- (112̄0)-oriented hexagonal LuCsS₂ surface (P6₃/mmc, #194), 3.9 Å thick film: PBEsol+D3 valence band maximum below the vacuum level 4.8 eV
- SnSSe, point defect V_Sn[0] (next to 2 S and 4 Se) in a sheet, cell size N_atoms = 27: PBE (remark: doubtful) valence band maximum below the vacuum level 5.9 eV